{"formula": "Sc(CH3CH(CH2)CH3)Br2 adsorbed on the Al/Sc-terminated Al3Sc(111) surface", "xc": "rev-vdW-DF2", "minimum bond length from adsorbed-species scandium to surface aluminum [Å]": 2.81, "d_min(Sc_ads-Sc_surf) [Å]": 3.51, "minimum bond length from adsorbed-species bromine to surface scandium [Å]": 2.73, "minimum bond length from adsorbed-species carbon to surface scandium [Å]": 2.58, "minimum bond length from adsorbed-species hydrogen to surface scandium [Å]": 2.27, "max. Sc-Br bond length (adsorbate) [Å]": 2.71}